clean (001)-oriented monoclinic HfO2 surface, C atom (in C3H7O; bonded to H, O and 2 C) of reacted iPrOH (split into C3H7O (on Hf) and H (on O)), coverage 0.95 × 10¹⁴ cm⁻²
functional: r2SCAN ΔSCF on r2SCAN+rVV10 geometries
remark: not checked against measurements; the surface is metastable, as it has a lower form; other products may be lower
carbon 1s core-level binding-energy shift relative to carbon bonded to H, O and 2 carbon in gaseous 2-propanol: -0.45 eV
initial-state part of the C 1s shift (relative to C bonded to H, O and 2 C in gaseous iPrOH): 0.85 eV
final-state (screening) part of the C 1s shift (relative to C bonded to H, O and 2 C in gaseous iPrOH): -1.30 eV

α-cristobalite SiO2(101) surface with 4.9 single silanol groups per nm², C atom (in C8H24GeO2SbSi2; bonded to 3 H and O; one of 2 alike) of the adsorbed product of the step O-Ge(OMe)3* + Sb(SiMe3)3 → O-Ge(OMe)2(Sb(SiMe3)2)* + SiMe3(OMe) (earlier: Ge(OMe)4 binds at O-H and loses OMe as MeOH), coverage 0.61 × 10¹⁴ cm⁻²
functional: HSE06 ΔSCF on r2SCAN+rVV10 geometries
remark: not checked against measurements; the product may have lower forms; less sure, as electrons probably drifted into a level that the hole pulls down
core-level C 1s binding-energy shift (relative to C bonded to 3 H and O in gaseous Ge(OMe)4): -0.30 eV